Computed values

ordered Ba₀.₂₅Ca₀.₇₅S [Cmmm], +4.5% [001]/[100] shear strain
functional: PET-MAD-S 1.6 (machine-learned potential)
E(ε) − E(0): 7.925 meV atom⁻¹
shearing stress (τ): 2.194 GPa

Li₂GaVO₄ [I4̄]
functional: LDA+U
remark: doubtful
hole effective mass (harmonic mean over directions): 7.179 mₑ

CsLiMgS₂ [I4̄m2]
functional: MACE-MPA-0+D3(BJ) (machine-learned potential)
remark: without LO-TO splitting
maximum zone-center phonon frequency (no LO-TO splitting): 402 cm-1

Be₃Zn₂SeTe₄ [R3m], [112̄0] axis strained by -2.25%, remaining dimensions unchanged
functional: PET-MAD-S 1.6 (machine-learned potential)
E(ε) − E(0): 3.919 meV atom⁻¹
uniaxial tensile stress (negative in compression): -2.420 GPa

3C-SiC [F4̄3m], +1% (111) biaxial strain
functional: GFN1-xTB (tight binding)
min. optical phonon freq. at Γ (imag. as negative): 664.5 cm-1

In3AlN3Sb [P3m1], on the lattice of In3AlN3As
functional: r2SCAN
average nearest-neighbour interatomic distance: 2.108 Å
mean Sb-site bond distance (CN = 4): 2.583 Å

Sc8Si3C3 [C2]
functional: SG4
heat of formation: -0.52 eV/atom

MgRh2In [P4/mmm]
functional: PET-OMat-S (machine-learned potential)
Hill shear modulus: 69.16 GPa
Hill-averaged Young's modulus: 177.2 GPa
elastic constant C11: 233.8 GPa
elastic constant C12: 68.04 GPa
elastic constant C13: 101.4 GPa
elastic constant C33: 204.3 GPa

MoCd4 [Im-3m]
functional: HISS
min. optical phonon freq. at Γ (imag. as negative): 26.86 cm-1

CaScPt₂Zn [I4̄m2]
functional: HSE06
density of states within about 0.2 eV of the Fermi energy: 0.402 states/eV per atom

ordered Al₀.₂₅In₀.₇₅Se₂ [Cm]
functional: r²SCAN+D3(BJ)
remark: doubtful: the cell and its end members may not have kept one structure
InSe₂–AlSe₂ mixing energy (C2/m endmembers as reference): 16.75 meV atom⁻¹

VNb2Rh3 [P4/mmm], on the lattice of TaNb2Rh3
functional: r²SCAN+rVV10
density of states within about 0.2 eV of the Fermi energy: 0.953 states/eV per atom